Calculated properties

Crystal  System  Functional  Hirshfeld group charge of SiH [e]  Hirshfeld group charge of SiH$_{2}$ [e]
gaseous Si2H3⁺  singlet, cation of: disilenyl radical  ωB97X-D3(BJ)  0.54  0.46
gaseous Si2H3⁻  singlet, anion of: disilenyl radical  ωB97X-D3(BJ)  -0.56  -0.44